a cluster of 2 Mg atoms on the bare TaC(100) surface (lowest-energy geometry found, no chemical reaction with the support) was studied in RPBE (remark: the same calculation in r2SCAN+rVV10 missed its lab check), where its binding energy per atom against isolated adatoms (positive if bound) equals 0.32 eV, its energy to detach one atom as an isolated adatom equals 0.63 eV, its energy per atom relative to the bulk metal equals 0.36 eV and its binding energy per atom against free atoms (positive if bound) equals 0.98 eV. the protolytic elimination of HCl from GeCl4 + HN(CH3)2 to form GeCl3N(CH3)2 in the gas phase was studied in ωB97X-D3(BJ), where its Ge-Cl distance (reacting bond in the first reactant) equals 2.11 Å, its Ge-Cl Mayer bond order (reacting bond in the first reactant) equals 1.12, its Hirshfeld charge on the Ge in the first reactant equals 0.42 e, its H-N distance (reacting bond in the second reactant) equals 1.01 Å and its H-N Mayer bond order (reacting bond in the second reactant) equals 0.98. A complex of substitutional S on the O site and substitutional Sc on the Hf site (S_O–Sc_Hf) in monoclinic HfO2 (charge 0, spin 1/2, on the O site with 3 Hf at a mean 2.08 Å, about C1 symmetry, nucleus: Hf with 6 O at 2.04 to 2.21 Å and 1 S at 2.85 Å, 2.85 Å from the atom with the most spin) was studied in PBEsol on HSE06 geometries (remark: this charge is never the stable one; the isotropic part lacks core polarization), where its isotropic ¹⁷⁷Hf hyperfine coupling a equals 8.43 MHz and its axial ¹⁷⁷Hf hyperfine coupling b (A∥ = a + 2b) equals 2.80 MHz. Within r²SCAN on HSE06 geometries, interstitial Ru (Ru_i) in corundum (Al2O3) (charge +3, spin 1/2, about C1 symmetry, nucleus: Al with 6 O at 1.85 to 1.92 Å and 1 Ru at 2.26 Å, part of the defect, 2.26 Å from the atom with the most spin) is found to have a quadrupole coupling eQVzz/h of ²⁷Al of -4.89 MHz and a net spin on the atom (in its Voronoi cell) of -0.003 electrons. A complex of substitutional S and substitutional Sb (S_Si–Sb_Si) in Si (charge 0, spin 1/2, about C3v symmetry, nucleus: Si with 4 Si at 2.35 to 2.37 Å, 3.75 Å from the atom with the most spin, mean of 6 alike) was studied in PBEsol on HSE06 geometries (remark: the cell is far too small for this state), where its net spin on the atom (in its Voronoi cell) equals 0.012 electrons. the reaction Ni(Me-amd)* → Ni(CH3NC(CH3)NCH2)* + H* on Al-terminated Ni2Al3(10-11) (Me-amd: N,N'-dimethylacetamidinate) was studied in harmonic transition-state theory on rev-vdW-DF2 (remark: this method missed its lab check on barriers; the barrier may be too low, as DFT didn't follow the whole path), where its log10 of the forward rate constant in s⁻¹ (200 °C) equals 7.1, its log10 of the forward rate constant in s⁻¹ (300 °C) equals 8.1, its log10 of the forward rate constant in s⁻¹ (400 °C) equals 8.8 and its log10 of the backward rate constant in s⁻¹ (300 °C, per site at unit coverages) equals 5.1. A C atom (in a molecule with no bond to the surface; bonded to 3 H and N; one of 4 alike) of intact adsorbed SiMe2(NMe2)2 on amorphous Si3N4 with 4.3 NH2 and 4.3 NH per nm² (coverage 0.86 per nm²) was studied in HSE06 ΔSCF on r²SCAN+rVV10 geometries (remark: its lab check passed, but had no case like this; one small patch, and a learned potential made the glass; the surface is metastable, as it has a lower form), where its core-level C 1s binding energy (from the vacuum level of the adsorbate-free surface, calibrated to one measured line) equals 290.06 eV. An ordered monolayer of the phosphonic acid C2H7O3P (R-PO(OH)2 → RPO3H* + ½ H2, R = ethyl) on clean tantalum (110) surface was studied in BEEF-vdW on rev-vdW-DF2 geometries (remark: this kind of calculation missed its lab check), where its packing density with the lowest energy per molecule (out of 3.72, 4.35 and 5.21) equals 4.35 molecules/nm². Within RPBE//rev-vdW-DF2, Al(CH3CH(CH2)CH3)3 adsorbed on Al-terminated θ-CuAl2(001) precovered with 1.6 hfac per nm² (1.83 nm² cell, hfac: hexafluoroacetylacetonate) (remark: the same calculation in rev-vdW-DF2 missed its lab check on clean surfaces; the surface itself rearranges; it may split as it lands) is found to have an adsorption energy (negative if bound) of 1.21 eV. a polar o-phase (Pca21) Hf0.5Zr0.5O2 (010) film with 8 layers of metal ions and vacuum on both sides (c as the polar axis, Hf layers alternating with Zr layers, each surface carrying 2 adsorbed H2O per 27 Å²) was studied in r²SCAN+rVV10 (remark: this method missed its lab check), where its surface energy (mean of both faces, relative to the crystal and free H2O at 0 K) equals -0.13 J/m² and its energy change from the bare film (per H2O taken up, negative if favorable) equals -1.935 eV. Mo(C6H6)(CO)3 adsorbed on the Mo(110) surface precovered with 9.1 × 10^14 CO/cm² (1.75 nm² of surface per periodic cell) was studied in RPBE//rev-vdW-DF2 (remark: the same calculation in rev-vdW-DF2 missed its lab check on clean surfaces), where its adsorption energy (negative if bound) equals -1.08 eV. crystalline InGaZnO4 (R3m) at a substitutional P doping level of 1.4×10²¹/cm³ (Zn-site fraction 11.1%) (layered Ga/Zn ordering, periodically repeated neutral impurities of Cs symmetry, r2SCAN lattice of the pure host crystal, spin-orbit coupling not included) was studied in HSE06 on r²SCAN geometries (remark: not checked against measurements; the host is distorted throughout the cell; another form is close in energy, and other methods may prefer it; the valence band edge is ill-defined), where its shift on doping of the fourth-lowest level into which the valence band edge splits equals 0.248 eV and its spectral weight of the fourth-lowest level into which the valence band edge splits equals 13 %. Within HSE06 on r²SCAN geometries, an O atom (bonded to 1 In and 2 Ga; 2.34 Å from the defect) at an O vacancy with one H 2.9 Å away (charge -1; as H on metal; the missing O was bonded to 1 In and 2 Ga; the metals nearest to the vacant site are Ga at 1.4 Å, Ga at 1.6 Å, In at 2.2 Å, Ga at 2.8 Å and Ga at 3.5 Å) in amorphous mixed oxide of indium, gallium and zinc in the atomic proportions 2:3:1 (remark: such values missed their lab check; a learned potential made the glass; metals trap two of the electrons, and in HSE06 such forms are almost never as stable as charge +1) is found to have a quadrupole coupling C_Q of ¹⁷O of 6.25 MHz. wurtzite CdS (P63mc) with Br on 1.39% of the S sites (2.8×10²⁰ cm⁻³) (periodic array of neutral dopants, at the undoped r2SCAN+rVV10 lattice) was studied in DFT (r2SCAN) (remark: the same calculation in HSE06 missed its lab check), where its change from spin-orbit coupling in the optical effective mass (undoped host with as many electrons in rigid bands) equals 0.0 %. Within r²SCAN+rVV10//rev-vdW-DF2, CH3NC(CH3)NCH2 adsorbate on Al/Cu-terminated η2-CuAl(001) slab (axes b < c < a) (remark: the same calculation in rev-vdW-DF2 missed its lab check on binding energies) is found to have a harmonic free energy of adsorption at 10 Pa (200 °C) of -2.24 eV, a harmonic free energy of adsorption at 10 Pa (300 °C) of -1.92 eV and a harmonic free energy of adsorption at 10 Pa (400 °C) of -1.61 eV. a dangling bond of Si3≡C• type near the SiO2 interface with both polar faces of 4H-SiC (model 3) (0.8 Å into the 4H-SiC from interface 2, the C face, (000-1), of 4H-SiC against SiO2, total charge +1, reaction: C-H + H on an anion → bare C + H2) was studied in HISS (remark: one path at one site in one model; an end point may not be fully relaxed; the same calculation in HSE06 missed its lab check), where its energy of the initial state relative to the neutral dangling bond alone, H2 in the gas and a hole at the valence edge of 4H-SiC equals -2.25 eV, its energy of the transition state relative to the neutral dangling bond alone, H2 in the gas and a hole at the valence edge of 4H-SiC equals 0.38 eV and its energy of the final state relative to the neutral dangling bond alone, H2 in the gas and a hole at the valence edge of 4H-SiC equals 0.24 eV.